DFT results

Q: What does HSE06 give for hafnium vanadium molybdenum carbide (Hf$_{3}$VMoC$_{5}$) (space group Cm, monoclinic)?
A: The electronic density of states near the Fermi level (within about 0.2 eV) is 0.226 states/eV per atom.

Q: What does r²SCAN give for Rh8Cu (space group I4/mmm)?
A: The electronic density of states near the Fermi level (within about 0.2 eV) is 1.599 states/eV per atom.